Simulation summary

Task: estimate the HISS result for Al6 As3 Ga1 P4 (R3m).
Answer: calculated min. direct gap 2.969 eV

Task: estimate the PET-MAD-S 1.6 (machine-learned potential) result for Ag1 Cu2 Sb1 Se4 (I-42m).
Answer: ΔEf -0.20 eV per atom

Task: estimate the rev-vdW-DF2 result for Zn2SnSiSbP3 (P1) (remark: doubtful: it includes the strain energy of another functional's geometry).
Answer: ΔEf -0.14 eV per atom

Task: estimate the HSE06 result for Ga2 V2 Y1 (I4/mmm).
Answer: average DOS within approximately ±0.2 eV of the Fermi level 0.737 states/eV per atom